First-principles data

* hydroxylated monoclinic HfO2(001), with 7.6 bridging OH per nm², band of the skeletal bend at Hf bonded to three Cl and three O (mixed with the bend of OH bonded to three Hf; antisymmetric Hf-O stretch of O bonded to three Hf; one mode per cell) at the reacting site after the step O-H* + HfCl4 → O-HfCl3* + HCl, 1.1 nm² cell: r²SCAN+rVV10 (remark: the product may have lower forms; less sure, as it couples to atoms that were held) relative contribution of the named vibration to the band 24 %